DFT results

Task: estimate the HISS result for V_O near the SiO2/4H-SiC(1-100) interface (at a depth of 1.3 Å in amorphous SiO2 from interface 1, 2-fold coordinated by Si) (remark: one site in one model; one charge is only metastable; not converged with the cell's size; the same calculation in HSE06 missed its lab check).
Answer: thermodynamic transition level ε(+1/0) relative to the 4H-SiC valence band maximum -0.86 eV